compound	symmetry	theory	remark	net magnetization [μB/atom]
Ni7PtSi8	P-1	DFT (r2SCAN)	-	0.0
Ba3YIn2O4	P21/m	DFT (r2SCAN)	-	0.0
CaYGe2	C2/m	DFT (r2SCAN)	-	0.0
Ni2HfGa	P63/mmc	revTPSS	-	0.0
HfV2O6	C2/m	hybrid DFT (HSE06)	the magnetic order is undecided	0.0
CsTl3Zn2B4O10	P-1	DFT (r2SCAN)	-	0.0
K2Au3Te3	P-62m	DFT (r2SCAN)	-	0.0
Rb2In3Re5O20	I-4	DFT (r2SCAN)	-	0.0
Ta2NbCo3Si3	Imm2	DFT (r2SCAN)	-	0.0
Ca2Co3O8	P2/c	r2SCAN+U	-	0.0
Bi2Si3O9	P63/m	DFT (r2SCAN)	-	0.0
Pd6Se	P4/mmm	DFT (PBEsol)	-	0.0
CuCrHfS4	Imma	DFT (r2SCAN)	-	0.0
LaTaOF6	P21	DFT (r2SCAN)	-	0.0
2H-vanadium disulfide	P63/mmc	DFT (r2SCAN)	-	0.0
LuCoAl	Pnma	DFT (PBEsol)	-	0.0